Crystal & System & Method & Remark & Arrhenius activation energy of molecular desorption (250 °C) [eV] & Log10 of the rate constant of molecular desorption in s⁻¹ (150 °C) & Log10 of the rate constant of molecular desorption in s⁻¹ (250 °C) \\
\hline
amorphous Ta2O5 with 4.7 OH per nm² & tetrakis(dimethylamido)hafnium adsorbed on a full inhibitor layer of ethanol (bound by EtOH + OH* → C2H5O* + H2O; 4.7 per nm²), less one molecule per cell,, 1.27 nm² cell & transition-state theory on rev-vdW-DF2//r2SCAN+rVV10 & not checked against measurements; one patch of a glass that a learned potential made; the slab has a lower form; with estimated vibrations & 1.29 & 8.4 & 11.3 \\